First-principles data

Calculations on the recoil ejection of CuBr from the surface of initially bare Cu(111), then modified (added Br: 6.1 per nm²) (kick along the outward normal to the group CuBr as a whole with ligands that it shared with its neighbours, which has 9 Cu-Cu and 2 Br-Cu bonds to the surface and whose Cu lies 2.03 Å below the highest atom, 0.66 nm² cell at 0 K, one trajectory after a recoil of 6.232 eV) with r2SCAN molecular dynamics yield a restoring force on the CuBr group at t = 20.69 fs of 1.64 eV/Å, a restoring force on the CuBr group at t = 36.86 fs of 1.49 eV/Å, a restoring force on the CuBr group at t = 59.95 fs of 1.51 eV/Å, a restoring force on the CuBr group at t = 81.25 fs of 1.31 eV/Å, a restoring force on the CuBr group at t = 106.4 fs of 1.00 eV/Å and a restoring force on the CuBr group at t = 131.56 fs of 0.85 eV/Å.